First-principles data

Formula, Symmetry, Case, Functional, Remark, Result, measured
CrMoN2, Pmma, -, DFT (PBE), doubtful: it includes the strain energy of another functional's geometry, relative energy vs. Cm ordering 21.32 meV per atom, -
TiTa8AlC6, P-6m2, -2% uniaxial strain along [11-20], DFT (PBE), "doubtful: the cells may differ in a second way, such as a distortion that only some of them made, so their differences needn't come from the stated change", density of states within about 0.4 eV of the Fermi energy 0.434 states/eV per atom; electron spin polarization in an energy window around EF 4.53 %; highest spin magnetic moment among all atomic sites 0.358 Bohr magnetons; strain energy per atom 5.336 meV per atom, -
InGaScAlO6, Cm, "(001) biaxial strain, ε = +2.4%", r2SCAN meta-GGA, -, electron band mass 0.35 m_0, -
ZrPtS2Se2, C2/m, "(100) biaxial strain, ε = +1%", PBE+D3(BJ), -, volume 21.1 Å^3/atom, -
Mo3S4Te2, -, two-dimensional crystal, PBE0@PBE, doubtful, valence band maximum below the vacuum level 5.44 eV, -
Ti3SnC4, P-43m, -, HSE06 hybrid DFT, -, calculated Eg 2.27 eV, -
hexagonal BaVSe3, P63/mmc, -1% biaxial strain in the (0001) plane, DFT (PBEsol), -, density of states within about 0.2 eV of the Fermi energy 0.752 states/eV per atom; electron spin polarization in an energy window around EF 64.71 %; highest spin magnetic moment among all atomic sites 1.096 Bohr magnetons, -
rutile niobium dioxide, P42/mnm, -, DFT (PBE), doubtful: it includes the strain energy of another functional's geometry, ΔHf -2.54 eV/atom, formation enthalpy -797 kJ/mol (rutile type)
AgInMn2O6, C2/c, -, r2SCAN meta-GGA, -, highest spin magnetic moment among all atomic sites 3.620 Bohr magnetons, -
Ge3Si11, R3m, uniaxial strain ε = +1% along [0001], Tersoff (force field), -, volume 20.7 Å^3/atom, -
SiGe, Cm, +1.2% uniaxial strain along [010], DFT (PBEsol), -, hole effective mass mh* harmonically averaged over directions 0.142 m_0; strain energy per atom 1.351 meV per atom; tension-positive uniaxial stress 1.668 GPa, -
Pb5S3Se2, Imm2, -, MACE-MPA-0 (machine-learned potential), -, ΔHf -0.55 eV/atom, -